Calculated properties

PBEsol predicts that a (001)-oriented film of As2Zr3 (~10 Å thick, outermost Zr replaced by Hf) has a mean distance to the nearest neighbour of 2.688 Å, a height between the outermost atoms of 8.845 Å and a distance from a replaced site to the nearest atom of the rest of the film of 2.684 Å.

PBEsol gives a zirconium atom occupying a platinum lattice site (site 1 of 3) in platinum(II) sulfide (P42/m) (substituted fraction x = 1/16) a theoretical gap between filled and empty levels of 0.000 eV.

HISS gives CuGePS(11-20) (R3m) (thickness t = 3.7 Å) an ionization potential of 6.28 eV.

PBEsol gives AsSc5Se5 (C2/m) a lowest optical phonon at the zone centre (negative if imaginary) of 77.73 cm⁻¹.

PBEsol gives Ag7Cu2 (P-3m1) a formation energy of 0.06 eV/atom.

r2SCAN gives a cobalt atom occupying a platinum lattice site (site 4 of 4) in AuPt9V2 (P4/mmm) (substituted fraction x = 1/18) (remark: doubtful) a substitution energy of 0.16 eV.

HSE06 gives Mn2O8SnSr2(110) (C2/m) (thickness t = 15.5 Å) a magnetic moment of 0.46 μB/atom.

PBEsol gives a bromine atom occupying a sulfur lattice site (next to 3 Cd and 3 Pb) in CdPb2S3 (P-3m1) (substituted fraction x = 1/27) a substitution energy of 0.11 eV.

PBEsol predicts that a (100)-oriented film of As5Sc4Ti (≈8-Å-thick layer, film plane {310} in the underlying cubic frame, outermost Sc exchanged for Lu) has a work function of 3.99 eV.

PET-OMat-S (machine-learned potential) predicts that La3PSe2 (C2/m) has a formation energy of -1.92 eV/atom.

r2SCAN predicts that SSbSc2 (R3m) has a lattice constant a of 3.821 Å, a lattice constant c of 20.30 Å, a density of 4.730 g/cm³, a mean distance to the nearest neighbour of 2.710 Å and a shortest distance between two atoms of 2.618 Å.

r2SCAN gives BaSr3Zn2(110) (C2/m) (thickness t = 12.8 Å) a density of states within about 0.2 eV of the Fermi level of 1.168 states/eV per atom.

PBEsol predicts that AsCr2(001) (P4/nmm) (thickness t = 12.4 Å) has a surface energy of 1.16 J/m2.

r2SCAN gives a boron atom occupying a carbon lattice site in AuC2Hf4S (P-6m2) (substituted fraction x = 1/8) a density of states within about 0.4 eV of the Fermi level of 0.418 states/eV per atom.

PBEsol predicts that Cu4InLa (Cmmm) has a volume of 17.0 Å³/atom.

r2SCAN gives HgZn4S5 (I-4) a theoretical widest gap near the Fermi level of 1.903 eV and a theoretical gap between filled and empty levels of 1.903 eV.

r2SCAN predicts that O4TiW(100) (P21212) (thickness t = 7.0 Å) (remark: doubtful: the average over energy may be far from the value at the Fermi level itself, and can even change the other way) has a density of states within about 0.2 eV of the Fermi level of 0.548 states/eV per atom.

r2SCAN gives the (010) surface of Ga2Al2AsSb3 (Cm) (4.3 Å film) a theoretical band gap of 1.64 eV.

r2SCAN+rVV10 predicts that GeO6PbTe (P312) has a formation energy of -1.50 eV/atom.

HISS predicts that the (11-20) surface of BaPd2Au (R-3m) (9.2 Å film) has a density of states within about 0.2 eV of the Fermi level of 0.264 states/eV per atom.

PET-OMat-S (machine-learned potential) predicts that HfIrPdSc (F-43m) has a shear modulus (Hill average) of 40.19 GPa, a Young's modulus (Hill average) of 111.1 GPa, an elastic constant C11 of 184.6 GPa, an elastic constant C12 of 143.6 GPa, an elastic constant C44 of 62.92 GPa and a Poisson's ratio (Hill average) of 0.382.

N12-SX predicts that Bi3PS3(010) (P21/m) (thickness t = 8.1 Å) has a theoretical band gap of 1.22 eV.

PBEsol predicts that Ta2TiCr3P3 (Amm2) has a longitudinal speed of sound in a polycrystal of 6.807 km/s, a transverse speed of sound in a polycrystal of 3.865 km/s and an elastic Debye temperature of 547.2 K.

PET-OMAD-S (machine-learned potential) gives AgAl(0001) (P63/m) (thickness t = 9.4 Å) a surface energy of 0.82 J/m2.